Relaxed structures from a DFT study of the etch step (*O)SiF3 + HCOOH(g) → *OH + SiF3(OCHO)(g) (HCOOH breaking the last Si-O back bond; once the site has reacted with 2 HF) on α-cristobalite SiO2(101) with 4.9 single silanols per nm²

They can include metastable forms, forms that only their symmetry keeps from distorting, and reference structures, such as a clean host or a free molecule. Many lattices were held, and may come from another functional. Learned potentials proposed many of the starting structures, and made any amorphous part.

A slab (1 C, 3 F, 19 H, 65 O and 32 Si atoms), relaxed in r2SCAN+rVV10 with the first 40 atoms held:
120
Lattice="12.8567 0 0 -2.0524 12.6918 0 0 0 25" pbc="T T F"
H 7.08 2.814 6
H 3.353 5.987 6
H -0.375 9.16 6
H 8.755 12.333 6
H 1.73 0.184 6.474
H 10.859 3.357 6.474
H 7.132 6.53 6.474
H 3.405 9.703 6.474
O 5.86 1.102 7.332
O 2.133 4.275 7.332
O 11.262 7.448 7.332
O 7.535 10.621 7.332
Si 6.589 2.542 7.355
Si 2.862 5.715 7.355
Si -0.866 8.888 7.355
Si 8.264 12.061 7.355
Si 2.254 0.295 7.843
O 9.267 0.518 7.774
Si 11.383 3.467 7.843
O 5.539 3.691 7.774
Si 7.656 6.64 7.843
O 1.812 6.864 7.774
Si 3.929 9.813 7.843
O 10.941 10.037 7.774
O 0 2.816 7.898
O 9.129 5.989 7.898
O 5.402 9.162 7.898
O 1.675 12.335 7.898
Si 5.232 0.017 8.345
O 2.383 1.84 8.29
Si 1.505 3.19 8.345
O 11.512 5.013 8.29
Si 10.634 6.363 8.345
O 7.785 8.186 8.29
Si 6.907 9.536 8.345
O 4.058 11.358 8.29
O 7.806 2.577 8.414
O 4.078 5.75 8.414
O 0.351 8.923 8.414
O 9.481 12.096 8.414
Si 9.108 1.723 8.842
Si 5.378 4.892 8.849
O 10.409 2.678 8.866
O 6.682 5.844 8.865
Si 1.651 8.066 8.856
O 2.955 9.017 8.865
Si 10.779 11.239 8.852
O -0.774 12.193 8.865
O 5.277 0.647 9.837
O 1.522 3.829 9.826
O 10.655 7.005 9.824
O 6.912 10.144 9.837
O 8.927 1.149 10.343
O 5.182 4.286 10.333
O 1.444 7.506 10.359
O 10.564 10.677 10.351
Si 4.521 0.428 11.244
O 0.016 2.184 11.224
O 9.104 5.413 11.226
O 1.725 11.678 11.216
Si 0.825 3.59 11.255
Si 9.951 6.796 11.254
O 5.512 8.432 11.275
Si 6.215 9.894 11.279
O 3.403 1.602 11.443
O -0.187 4.808 11.569
O 8.971 8.033 11.574
O 5.093 11.002 11.615
Si 9.405 1.434 11.854
Si 5.626 4.472 11.878
Si 1.906 7.706 11.901
Si 11.037 10.891 11.884
H 5.438 11.823 12
O 7.112 3.877 12.131
O 3.371 7.08 12.137
O -0.354 10.266 12.112
O 10.836 0.78 12.199
O 9.549 3.006 12.185
Si 8.641 4.337 12.348
O 5.721 6.022 12.288
O 2.007 9.267 12.306
O -1.69 12.461 12.258
Si 12.396 1.149 12.382
O 1.962 3.58 12.41
O 11.097 6.767 12.398
Si 4.924 7.424 12.406
O 7.395 9.988 12.391
Si 1.19 10.656 12.357
O 5.49 0.567 12.534
H 6.432 0.802 12.473
O 8.235 0.703 12.738
Si 3.281 2.667 12.664
Si -0.425 5.913 12.732
Si 8.715 9.131 12.741
O 4.562 3.648 12.777
O 0.839 6.913 12.832
O 9.983 10.134 12.847
H 8.369 0.611 13.698
O -0.207 1.843 13.839
O 8.871 4.978 13.833
O 1.33 11.402 13.808
O 5.099 8.048 13.89
H 3.17 0.915 14.049
O 3.018 1.872 14.073
H 9.796 4.995 14.122
O -0.775 5.158 14.136
H 2.231 11.485 14.142
H 0.709 1.809 14.153
H 6 8.246 14.177
O 8.39 8.384 14.152
H -0.418 4.269 14.255
H 8.706 7.48 14.264
F 6.403 2.47 14.703
O 8.518 0.473 15.486
F 5.243 0.336 15.584
Si 5.889 1.711 15.959
C 8.294 0.859 16.602
F 4.878 2.571 16.77
O 7.151 1.44 16.993
H 9.002 0.775 17.435

A slab (1 C, 3 F, 19 H, 65 O and 32 Si atoms), relaxed in r2SCAN+rVV10 with the first 40 atoms held:
120
Lattice="12.8567 0 0 -2.0524 12.6918 0 0 0 25" pbc="T T F"
H 7.08 2.814 6
H 3.353 5.987 6
H -0.375 9.16 6
H 8.755 12.333 6
H 1.73 0.184 6.474
H 10.859 3.357 6.474
H 7.132 6.53 6.474
H 3.405 9.703 6.474
O 5.86 1.102 7.332
O 2.133 4.275 7.332
O 11.262 7.448 7.332
O 7.535 10.621 7.332
Si 6.589 2.542 7.355
Si 2.862 5.715 7.355
Si -0.866 8.888 7.355
Si 8.264 12.061 7.355
Si 2.254 0.295 7.843
O 9.267 0.518 7.774
Si 11.383 3.467 7.843
O 5.539 3.691 7.774
Si 7.656 6.64 7.843
O 1.812 6.864 7.774
Si 3.929 9.813 7.843
O 10.941 10.037 7.774
O 0 2.816 7.898
O 9.129 5.989 7.898
O 5.402 9.162 7.898
O 1.675 12.335 7.898
Si 5.232 0.017 8.345
O 2.383 1.84 8.29
Si 1.505 3.19 8.345
O 11.512 5.013 8.29
Si 10.634 6.363 8.345
O 7.785 8.186 8.29
Si 6.907 9.536 8.345
O 4.058 11.358 8.29
O 7.806 2.577 8.414
O 4.078 5.75 8.414
O 0.351 8.923 8.414
O 9.481 12.096 8.414
Si 9.101 1.719 8.845
Si 5.381 4.894 8.846
O 10.407 2.666 8.869
O 6.678 5.854 8.86
Si 1.65 8.063 8.855
O 2.952 9.022 8.863
Si 10.776 11.238 8.853
O -0.775 12.19 8.863
O 1.556 3.835 9.823
O 10.675 7.059 9.8
O 6.968 10.154 9.83
O 5.258 0.603 9.859
O 8.859 1.12 10.343
O 5.227 4.293 10.331
O 1.461 7.48 10.348
O 10.535 10.685 10.35
H 5.56 12.077 10.877
O 9.108 5.533 11.2
Si 9.986 6.889 11.242
O 1.534 11.759 11.191
Si 4.499 0.414 11.282
O 0.07 2.243 11.257
Si 0.899 3.632 11.281
O 5.353 8.667 11.33
Si 6.231 10.014 11.259
O 5.26 11.318 11.4
O 3.605 1.721 11.592
O -0.097 4.87 11.578
O 9.022 8.139 11.571
Si 9.457 1.509 11.808
Si 5.715 4.604 11.845
Si 1.917 7.743 11.884
Si 11.005 10.922 11.882
O 10.87 0.778 12.007
O 9.64 3.099 11.974
O 7.183 3.988 12.134
O 5.81 6.192 12.104
O -0.426 10.2 12.106
O 3.379 7.126 12.162
O 2.004 9.33 12.181
O -1.665 12.487 12.229
Si 8.731 4.404 12.296
Si 1.104 10.662 12.307
Si 12.408 1.174 12.358
O 2.045 3.623 12.423
O 11.135 6.821 12.376
Si 4.925 7.515 12.4
O 7.354 10.025 12.418
H 4.146 12.239 12.371
O 5.527 0.245 12.531
Si -0.39 5.969 12.733
Si 3.418 2.834 12.765
O 4.654 3.879 12.817
Si 8.7 9.198 12.756
O 8.389 0.96 12.894
O 0.855 6.995 12.85
O 9.926 10.246 12.88
O -0.294 1.876 13.803
O 9.028 4.941 13.8
O 1.232 11.304 13.807
O 5.139 8.032 13.915
H 1.915 11.975 13.943
H 9.957 4.938 14.083
O -0.767 5.214 14.127
O 3.299 2.117 14.213
H 6.042 8.192 14.217
O 8.374 8.436 14.155
H -0.338 4.368 14.311
Si 7.833 0.933 14.384
H 8.835 7.613 14.351
H -0.1 1.271 14.545
F 6.71 2.003 14.631
F 5.198 12.207 14.717
H 4.048 2.248 14.801
H -0.051 10.961 14.961
F 8.987 1.232 15.406
O -0.785 10.491 15.434
O -1.778 12.51 15.473
C -1.774 11.321 15.701
H 10.244 10.79 16.175

A slab (1 C, 3 F, 19 H, 65 O and 32 Si atoms), relaxed in r2SCAN+rVV10 with the first 40 atoms held:
120
Lattice="12.8567 0 0 -2.0524 12.6918 0 0 0 25" pbc="T T F"
H 7.08 2.814 6
H 3.353 5.987 6
H -0.375 9.16 6
H 8.755 12.333 6
H 1.73 0.184 6.474
H 10.859 3.357 6.474
H 7.132 6.53 6.474
H 3.405 9.703 6.474
O 5.86 1.102 7.332
O 2.133 4.275 7.332
O 11.262 7.448 7.332
O 7.535 10.621 7.332
Si 6.589 2.542 7.355
Si 2.862 5.715 7.355
Si -0.866 8.888 7.355
Si 8.264 12.061 7.355
Si 2.254 0.295 7.843
O 9.267 0.518 7.774
Si 11.383 3.467 7.843
O 5.539 3.691 7.774
Si 7.656 6.64 7.843
O 1.812 6.864 7.774
Si 3.929 9.813 7.843
O 10.941 10.037 7.774
O 0 2.816 7.898
O 9.129 5.989 7.898
O 5.402 9.162 7.898
O 1.675 12.335 7.898
Si 5.232 0.017 8.345
O 2.383 1.84 8.29
Si 1.505 3.19 8.345
O 11.512 5.013 8.29
Si 10.634 6.363 8.345
O 7.785 8.186 8.29
Si 6.907 9.536 8.345
O 4.058 11.358 8.29
O 7.806 2.577 8.414
O 4.078 5.75 8.414
O 0.351 8.923 8.414
O 9.481 12.096 8.414
Si 9.098 1.719 8.845
Si 5.382 4.896 8.843
O 10.408 2.663 8.87
O 6.679 5.855 8.859
Si 1.649 8.062 8.853
O 2.951 9.022 8.863
Si 10.779 11.239 8.857
O -0.775 12.193 8.861
O 1.549 3.821 9.83
O 10.68 7.066 9.796
O 6.976 10.152 9.829
O 5.254 0.605 9.858
O 8.828 1.128 10.342
O 5.229 4.297 10.329
O 1.456 7.464 10.34
O 10.568 10.701 10.368
H 5.602 12.101 10.845
O 9.108 5.537 11.185
Si 9.982 6.896 11.233
O 1.509 11.78 11.192
Si 4.497 0.422 11.283
O 0.054 2.243 11.284
Si 0.893 3.626 11.29
O 5.322 8.703 11.328
Si 6.231 10.028 11.255
O 5.287 11.353 11.377
O 3.629 1.74 11.606
O -0.097 4.873 11.577
O 9.012 8.142 11.553
Si 9.416 1.52 11.812
Si 5.71 4.633 11.839
Si 1.907 7.74 11.874
Si 10.99 10.947 11.913
O 10.822 0.773 11.99
O 9.62 3.108 11.976
O 7.174 4.016 12.141
O 5.811 6.226 12.075
O 1.985 9.333 12.137
O 3.371 7.135 12.161
O -0.432 10.268 12.211
Si 8.725 4.422 12.293
Si 1.12 10.678 12.32
H 4.183 12.246 12.312
O -1.726 12.51 12.29
Si 12.341 1.2 12.385
O 2.037 3.615 12.433
O 11.131 6.829 12.368
Si 4.915 7.537 12.392
O 7.346 10.022 12.419
O 5.537 0.215 12.519
Si -0.398 5.971 12.729
Si 3.428 2.856 12.776
O 4.64 3.929 12.812
O 0.843 7.002 12.848
Si 8.687 9.184 12.755
O 8.343 0.989 12.898
O 9.916 10.226 12.884
O 12.423 1.942 13.816
O 9.028 4.981 13.788
O 1.388 11.305 13.814
O 5.128 8.046 13.909
H 2.2 11.834 13.874
H 9.956 4.966 14.077
O -0.778 5.215 14.121
O 8.36 8.393 14.136
O 3.338 2.155 14.229
H 6.029 8.211 14.215
H -0.392 4.342 14.279
H 8.76 7.528 14.283
Si 7.767 0.975 14.384
H 12.335 1.357 14.604
F 6.618 2.028 14.595
F 5.147 12.246 14.728
H 4.111 2.266 14.791
H 0.176 12.032 14.818
O -0.552 12.602 15.166
H -1.588 10.833 15.314
C -1.674 11.933 15.337
F 8.898 1.321 15.412
O 10.125 12.502 15.503

A slab (1 C, 3 F, 19 H, 65 O and 32 Si atoms), relaxed in r2SCAN+rVV10 with the first 40 atoms held:
120
Lattice="12.8567 0 0 -2.0524 12.6918 0 0 0 25" pbc="T T F"
H 7.08 2.814 6
H 3.353 5.987 6
H -0.375 9.16 6
H 8.755 12.333 6
H 1.73 0.184 6.474
H 10.859 3.357 6.474
H 7.132 6.53 6.474
H 3.405 9.703 6.474
O 5.86 1.102 7.332
O 2.133 4.275 7.332
O 11.262 7.448 7.332
O 7.535 10.621 7.332
Si 6.589 2.542 7.355
Si 2.862 5.715 7.355
Si -0.866 8.888 7.355
Si 8.264 12.061 7.355
Si 2.254 0.295 7.843
O 9.267 0.518 7.774
Si 11.383 3.467 7.843
O 5.539 3.691 7.774
Si 7.656 6.64 7.843
O 1.812 6.864 7.774
Si 3.929 9.813 7.843
O 10.941 10.037 7.774
O 0 2.816 7.898
O 9.129 5.989 7.898
O 5.402 9.162 7.898
O 1.675 12.335 7.898
Si 5.232 0.017 8.345
O 2.383 1.84 8.29
Si 1.505 3.19 8.345
O 11.512 5.013 8.29
Si 10.634 6.363 8.345
O 7.785 8.186 8.29
Si 6.907 9.536 8.345
O 4.058 11.358 8.29
O 7.806 2.577 8.414
O 4.078 5.75 8.414
O 0.351 8.923 8.414
O 9.481 12.096 8.414
Si 9.101 1.719 8.847
Si 5.381 4.895 8.845
O 10.408 2.666 8.869
O 6.678 5.853 8.859
Si 1.65 8.064 8.855
O 2.953 9.022 8.863
Si 10.777 11.237 8.851
O -0.777 12.192 8.862
O 1.546 3.831 9.826
O 10.675 7.064 9.797
O 6.967 10.151 9.83
O 5.255 0.603 9.859
O 5.222 4.294 10.33
O 10.546 10.673 10.346
O 8.864 1.132 10.352
O 1.459 7.489 10.352
H 5.589 12.097 10.869
O 9.087 5.549 11.185
Si 9.97 6.901 11.232
O 1.505 11.761 11.168
Si 4.487 0.406 11.275
O 0.03 2.254 11.256
Si 0.88 3.632 11.28
O 5.329 8.688 11.333
Si 6.225 10.023 11.258
O 5.269 11.34 11.384
O 3.607 1.718 11.597
O -0.102 4.882 11.578
O 9.006 8.152 11.551
Si 9.429 1.538 11.828
Si 5.697 4.616 11.846
Si 1.904 7.757 11.89
Si 10.984 10.924 11.882
O 9.622 3.128 11.984
O 10.837 0.812 12.068
O 7.166 4.009 12.144
O 5.789 6.207 12.094
O 3.364 7.144 12.18
O 1.988 9.346 12.185
O -0.442 10.229 12.161
O -1.701 12.494 12.212
Si 8.712 4.434 12.296
Si 1.094 10.682 12.312
H 4.157 12.226 12.33
Si 12.387 1.187 12.37
O 2.026 3.609 12.422
O 11.117 6.829 12.369
Si 4.913 7.532 12.406
O 7.342 10.03 12.419
O 5.512 0.2 12.524
Si -0.406 5.981 12.728
Si 3.407 2.835 12.764
O 4.632 3.891 12.813
Si 8.682 9.191 12.756
O 8.333 1.007 12.892
O 0.833 7.013 12.85
O 9.913 10.233 12.874
O -0.253 1.872 13.817
O 9.008 4.998 13.79
O 1.272 11.367 13.793
O 5.136 8.043 13.919
H 2.088 11.882 13.892
H 9.932 4.974 14.089
O -0.786 5.232 14.124
O 8.351 8.397 14.132
O 3.279 2.126 14.216
H 6.039 8.21 14.221
H -0.349 4.395 14.326
H 8.763 7.54 14.291
Si 7.771 0.982 14.384
H 0.166 1.32 14.5
F 6.584 1.992 14.593
H -0.04 12.144 14.734
F 5.203 12.236 14.735
H 4.055 2.199 14.78
O -0.853 12.517 15.149
H -1.31 10.522 15.34
F 8.893 1.379 15.402
C -1.726 11.539 15.456
O 10.015 11.781 15.815

A slab (1 C, 3 F, 19 H, 65 O and 32 Si atoms), relaxed in r2SCAN+rVV10 with the first 40 atoms held:
120
Lattice="12.8567 0 0 -2.0524 12.6918 0 0 0 25" pbc="T T F"
H 7.08 2.814 6
H 3.353 5.987 6
H -0.375 9.16 6
H 8.755 12.333 6
H 1.73 0.184 6.474
H 10.859 3.357 6.474
H 7.132 6.53 6.474
H 3.405 9.703 6.474
O 5.86 1.102 7.332
O 2.133 4.275 7.332
O 11.262 7.448 7.332
O 7.535 10.621 7.332
Si 6.589 2.542 7.355
Si 2.862 5.715 7.355
Si -0.866 8.888 7.355
Si 8.264 12.061 7.355
Si 2.254 0.295 7.843
O 9.267 0.518 7.774
Si 11.383 3.467 7.843
O 5.539 3.691 7.774
Si 7.656 6.64 7.843
O 1.812 6.864 7.774
Si 3.929 9.813 7.843
O 10.941 10.037 7.774
O 0 2.816 7.898
O 9.129 5.989 7.898
O 5.402 9.162 7.898
O 1.675 12.335 7.898
Si 5.232 0.017 8.345
O 2.383 1.84 8.29
Si 1.505 3.19 8.345
O 11.512 5.013 8.29
Si 10.634 6.363 8.345
O 7.785 8.186 8.29
Si 6.907 9.536 8.345
O 4.058 11.358 8.29
O 7.806 2.577 8.414
O 4.078 5.75 8.414
O 0.351 8.923 8.414
O 9.481 12.096 8.414
Si 10.778 11.237 8.85
Si 9.106 1.719 8.85
O 10.409 2.671 8.871
Si 5.379 4.893 8.853
O 6.679 5.851 8.862
Si 1.65 8.062 8.852
O 2.951 9.023 8.864
O -0.774 12.19 8.864
O 1.546 3.895 9.792
O 10.656 7.052 9.805
O 6.956 10.157 9.828
O 5.237 0.602 9.859
O 5.216 4.297 10.344
O 1.459 7.461 10.337
O 10.54 10.674 10.342
O 8.921 1.123 10.361
H 5.459 12.026 10.858
O 0.195 2.21 11.215
Si 0.899 3.667 11.244
O 9.106 5.507 11.216
Si 9.962 6.879 11.246
Si 4.517 0.457 11.31
O 5.407 8.621 11.35
Si 6.227 10.005 11.261
O 1.6 11.77 11.318
O 5.208 11.27 11.408
O 3.559 1.736 11.578
O -0.173 4.834 11.569
O 8.991 8.126 11.576
Si 9.529 1.49 11.828
Si 5.704 4.565 11.869
Si 1.93 7.7 11.871
Si 11.052 10.885 11.863
O 9.629 3.079 12.04
O 10.982 0.847 12.056
O 7.175 3.953 12.138
O 3.393 7.08 12.134
O -0.378 10.163 12.052
O 5.811 6.148 12.163
O 2.035 9.278 12.191
O -1.58 12.452 12.202
Si 12.54 1.16 12.34
Si 8.714 4.388 12.321
O 2.057 3.747 12.364
O 11.123 6.831 12.373
Si 4.931 7.482 12.413
O 7.373 10.074 12.401
Si 1.146 10.612 12.357
O 5.584 0.465 12.526
H 4.169 12.424 12.505
Si 3.359 2.857 12.743
Si -0.415 5.958 12.716
Si 8.702 9.213 12.749
O 4.657 3.814 12.845
O 0.862 6.943 12.827
O 8.543 0.818 12.927
O 9.965 10.218 12.858
O -0.101 1.815 13.813
O 8.993 4.965 13.815
O 5.091 8.02 13.928
O 1.314 11.093 13.903
H 0.812 1.818 14.145
H 9.919 4.966 14.104
O -0.791 5.229 14.127
O 8.344 8.463 14.147
H 1.523 12.015 14.144
O 2.952 2.191 14.162
H 5.983 8.218 14.242
H -0.335 4.407 14.341
H 8.786 7.632 14.35
Si 8.496 0.114 14.354
F 5.342 11.686 14.369
H 3.603 1.699 14.69
F 7.817 12.159 14.744
H 2.344 10.678 15.302
O 4.424 0.311 15.479
F 8.114 1.145 15.474
O 2.902 10.905 16.09
C 2.95 12.21 16.203
H 3.581 12.526 17.043

A slab (18 H, 63 O and 31 Si atoms), relaxed in r2SCAN+rVV10 with the first 40 atoms held:
112
Lattice="12.8567 0 0 -2.0524 12.6918 0 0 0 25" pbc="T T F"
H 7.08 2.814 6
H 3.353 5.987 6
H -0.375 9.16 6
H 8.755 12.333 6
H 1.73 0.184 6.474
H 10.859 3.357 6.474
H 7.132 6.53 6.474
H 3.405 9.703 6.474
O 5.86 1.102 7.332
O 2.133 4.275 7.332
O 11.262 7.448 7.332
O 7.535 10.621 7.332
Si 6.589 2.542 7.355
Si 2.862 5.715 7.355
Si -0.866 8.888 7.355
Si 8.264 12.061 7.355
Si 2.254 0.295 7.843
O 9.267 0.518 7.774
Si 11.383 3.467 7.843
O 5.539 3.691 7.774
Si 7.656 6.64 7.843
O 1.812 6.864 7.774
Si 3.929 9.813 7.843
O 10.941 10.037 7.774
O 0 2.816 7.898
O 9.129 5.989 7.898
O 5.402 9.162 7.898
O 1.675 12.335 7.898
Si 5.232 0.017 8.345
O 2.383 1.84 8.29
Si 1.505 3.19 8.345
O 11.512 5.013 8.29
Si 10.634 6.363 8.345
O 7.785 8.186 8.29
Si 6.907 9.536 8.345
O 4.058 11.358 8.29
O 7.806 2.577 8.414
O 4.078 5.75 8.414
O 0.351 8.923 8.414
O 9.481 12.096 8.414
Si 9.109 1.724 8.84
O 10.408 2.679 8.866
Si 5.378 4.892 8.852
O 6.681 5.845 8.864
Si 1.651 8.066 8.853
O 2.955 9.019 8.866
Si 10.779 11.238 8.85
O -0.774 12.192 8.865
O 5.272 0.635 9.845
O 1.516 3.85 9.814
O 10.655 7.016 9.82
O 6.916 10.148 9.835
O 8.94 1.147 10.345
O 5.189 4.295 10.342
O 1.445 7.492 10.349
O 10.562 10.665 10.344
O 0.038 2.211 11.236
O 9.091 5.445 11.222
Si 9.947 6.822 11.25
O 1.684 11.709 11.245
Si 4.508 0.442 11.255
Si 0.83 3.628 11.25
O 5.521 8.424 11.265
Si 6.207 9.894 11.27
O 3.419 1.644 11.438
O -0.192 4.836 11.566
O 8.971 8.065 11.567
O 5.059 10.983 11.583
Si 9.444 1.453 11.844
Si 5.637 4.475 11.888
Si 1.912 7.708 11.887
Si 11.038 10.894 11.874
H 5.371 11.846 11.888
O 9.567 3.029 12.146
O 7.125 3.881 12.14
O 3.375 7.081 12.129
O -0.364 10.246 12.109
O 10.868 0.803 12.216
O -1.667 12.466 12.216
Si 8.655 4.354 12.341
O 5.726 6.024 12.305
O 2.019 9.275 12.261
Si 12.438 1.16 12.387
O 1.986 3.653 12.384
O 11.092 6.795 12.395
Si 4.927 7.427 12.404
O 7.378 10.01 12.392
Si 1.178 10.646 12.36
H 6.39 0.864 12.523
O 5.478 0.54 12.552
Si 3.274 2.705 12.66
Si -0.43 5.942 12.729
Si 8.706 9.158 12.736
O 8.284 0.716 12.755
O 4.592 3.635 12.796
O 0.84 6.936 12.829
O 9.967 10.17 12.845
H 8.548 0.404 13.626
O -0.14 1.817 13.849
O 8.899 4.983 13.824
O 1.327 11.326 13.839
O 5.094 8.079 13.877
O 2.891 1.922 14.043
H 0.788 1.794 14.137
H 9.819 4.975 14.128
O -0.786 5.2 14.137
O 8.375 8.414 14.145
H 3.277 1.046 14.17
H 5.994 8.244 14.185
H 2.21 11.268 14.218
H -0.355 4.357 14.319
H 8.758 7.543 14.302
